Computed values

At the DFT-r2SCAN level, a Zn atom (bonded to 4 O at 1.91 to 2.34 Å) in In-Ga-Zn oxide (amorphous, 5:1:6 metal atomic ratio) (sample 2, generated by quenching, no defect introduced) (remark: such values missed their lab check; a learned potential made the glass) shows a C_Q(⁶⁷Zn) of 31.4 MHz and a ηQ of 0.57.
At the r2SCAN ΔSCF on r2SCAN+rVV10 geometries level, an O atom (in a molecule with no bond to the surface; bonded to C; accepting 2 H bonds from O) of intact adsorbed MeCHO on SiO2 (amorphous, 4.1 surface OH per nm²) (adsorption density 0.69 nm⁻²) (remark: not checked against measurements; one small patch, and a learned potential made the glass; the surface is metastable, as it has a lower form; at best metastable, as a reacted form is lower) shows an initial-state part of the O 1s shift (relative to O bonded to C in gaseous MeCHO) of 1.70 eV.